Calculated properties

- Mg3Zn2Ga (space group No. 65): DFT (r2SCAN) position of the reflectivity dip 490 nm, reflectivity at the dip wavelength 71 %
- PbUSn2S6 (space group No. 146): r2SCAN+rVV10 dNN(U–S) 2.55 angstrom, dNN(Sn–S) 2.76 angstrom, dNN(Pb–S) 2.87 angstrom
- Y3AuAl3Sn2 (space group No. 189): DFT (r2SCAN) optical absorption per unit volume of a small spherical particle in water between 400 and 700 nm 12 μm²/μm³, optical absorption per unit volume of a small spherical particle in water between 700 and 1350 nm 4.2 μm²/μm³
- Pd2Pt3Cu (space group No. 164): DFT (r2SCAN) cell volume per atom 14.6 Å³/atom
- Cs2RbIrCl6 (space group Fm-3m): r2SCAN + SOC SOC-corrected r2SCAN band gap 2.25 eV
- Pd6AuZn3 (space group No. 11): DFT (r2SCAN) palladium 4d density of states at the Fermi energy per eV per palladium atom 0.22, gold 5d density of states at the Fermi energy per eV per gold atom 0.15, zinc 3d density of states at the Fermi energy per eV per zinc atom 0.006
- TaPd5Pt2 (space group Pbam): DFT (r2SCAN) tantalum 5d density of states at the Fermi energy per eV per tantalum atom 0.50, palladium 4d density of states at the Fermi energy per eV per palladium atom 0.53, platinum 5d density of states at the Fermi energy per eV per platinum atom 0.67
- V2Ni4Pt3 (space group No. 12): DFT (r2SCAN) R at λ = 450 nm 69 %, R at λ = 550 nm 71 %, R at λ = 633 nm 71 %, R at λ = 650 nm 70 %
- Hf3V3N (space group No. 227): DFT (r2SCAN) magnitude of the N quadrupole coupling constant 0.176 MHz, highest ν_NQR(N) 0.155 MHz
- Nd2Zn6Ge3 (space group P-62m): DFT (r2SCAN) imaginary part of the dielectric constant due to interband transitions at 0.5 eV 7.6, imaginary part of the dielectric constant due to interband transitions at 0.75 eV 16, imaginary part of the dielectric constant due to interband transitions at 1 eV 22, imaginary part of the dielectric constant due to interband transitions at 1.25 eV 23, imaginary part of the dielectric constant due to interband transitions at 1.5 eV 27, imaginary part of the dielectric constant due to interband transitions at 2 eV 40
- RaAlSi5O2N7 (space group P1): DFT (r2SCAN) splitting of the top two valence bands 0.58 eV
- MgGa2SnN4 (space group No. 121): hybrid DFT (HSE06) calculated direct band gap 2.40 eV, calculated band gap with SOC 2.40 eV, calculated SOC-corrected minimum direct gap 2.40 eV
- β-vanadyl sulfate (space group No. 62): r2SCAN+U pressure derivative of the band gap -28.4 meV/GPa, calculated change in band gap per unit volumetric strain 1.50 eV, calculated logarithmic volume derivative of the minimum direct bandgap 2.01 eV, volume dependence of the magnetic moment, ∂ln m/∂ln V 0.16, K 52.9 GPa
- LaScIr2Al (space group I-4m2), 193Ir Mössbauer spectrum: DFT (r2SCAN) δ(Ir) relative to metallic Ir 2.04 mm/s
- KPbPu2Cl8 (space group No. 47): hybrid DFT (HSE06) calculated electronic band gap 0.11 eV
- LiNdOSe (space group No. 129): DFT (r2SCAN) heat of formation -2.61 eV/atom
- NaCeSn2Br8 (space group No. 10): r2SCAN+U electron effective mass along [101] 17 m_e, electron mass 4° off the [10−1] direction 44 m_e
- β-zinc phosphate (space group No. 14): DFT (r2SCAN) bulk modulus divided by modulus of rigidity 2.65, longitudinal wave velocity 5.63 km s⁻¹, transverse speed of sound 2.82 km s⁻¹, average speed of sound 3.16 km s⁻¹, Debye temperature (ΘD) 415 K, theoretical minimum κL 1.2 W m-1 K-1
- Cr3SeI6Br (space group No. 156): r2SCAN+U+rVV10 absolute local spin moment on Cr including SOC 3.12 μB, absolute local spin moment on Se including SOC 0.28 μB, net spin magnetisation including spin-orbit coupling 9.05 μB per formula unit
- CdGa2TeSe3 (space group P1): r2SCAN+rVV10 effective mass of holes in a direction inclined at 11° to [11−1] 0.27 m_e, hole mass 13° off the (010) normal 1.4 m_e, effective mass of holes in a direction inclined at 23° to [101] 3.0 m_e
- Mo3Rh4 (space group Immm): DFT (r2SCAN) imaginary part of the dielectric constant due to interband transitions at 3 eV 30, imaginary part of the dielectric constant due to interband transitions at 5 eV 8.9
- Rb2Mn2US6 (space group C2/m): r2SCAN+rVV10 rubidium 4p occupation number per atom 6.0, band center ε_4p − EF of occupied Rb states -11.48 eV, manganese 3d occupation number per atom 5.2, band center ε_3d − EF of occupied Mn states -3.33 eV, uranium 6d occupation number per atom 2.6, uranium 5f occupation number per atom 2.8
- Co2HfGe (space group Fm-3m): DFT (r2SCAN) unscreened free-electron (Drude) plasma energy 3.19 eV, lowest plasmon energy 19.36 eV, solar absorptance αs (opaque) 55 %, luminous transmittance T_lum for a 10 nm thin film 16 %, ⟨ε2^inter⟩ (800–2500 nm) 7.3
- NiRhGe2 (space group No. 31): DFT (r2SCAN) average Bader volume per Ni atom 12.1 Å^3, average Bader volume per Rh atom 16.5 Å^3, average Bader volume per Ge atom 14.3 Å^3
- BaSrGaGe (space group No. 38): DFT (r2SCAN) imaginary part of the dielectric constant due to interband transitions at 0.5 eV 5.6, imaginary part of the dielectric constant due to interband transitions at 0.75 eV 7.5, imaginary part of the dielectric constant due to interband transitions at 1 eV 12, imaginary part of the dielectric constant due to interband transitions at 1.25 eV 13, imaginary part of the dielectric constant due to interband transitions at 1.5 eV 12, imaginary part of the dielectric constant due to interband transitions at 2 eV 14
- TiPd6Sb (space group No. 123): DFT (r2SCAN) DOS(EF) (with SOC) 0.48 per eV per atom
- Ag2CuAlF6 (space group No. 12): DFT (r2SCAN) splitting of the top two valence bands 0.15 eV
- thulium oxide (Tm2O3) (space group No. 12): DFT (r2SCAN) thulium 5d occupation number per atom 1.2, mean energy of the filled thulium 5d states measured from the valence band edge -2.30 eV, oxygen 2p occupation number per atom 4.9, mean energy of the filled oxygen 2p states measured from the valence band edge -1.66 eV
- Hf2SbAs (space group No. 160): DFT (r2SCAN) dNN(Hf–As) 2.64 angstrom, dNN(Hf–Sb) 2.92 angstrom
- Ni9CuGa2 (space group P4/mmm): DFT (r2SCAN) dNN(Ni–Cu) 2.47 angstrom, shortest Ni–Ni bond length 2.47 angstrom, dNN(Ni–Ga) 2.50 angstrom
- Tb2Ni3B6 (space group No. 65): DFT (r2SCAN) average net Bader charge per Tb atom 1.70 e, average net Bader charge per Ni atom -0.12 e, average net Bader charge per B atom -0.51 e
- Cs2Sr(CO3)2 (space group No. 166): DFT (r2SCAN) average Bader volume per Cs atom 32.9 Å^3, average Bader volume per Sr atom 17.3 Å^3, average Bader volume per C atom 3.5 Å^3, average Bader volume per O atom 16.9 Å^3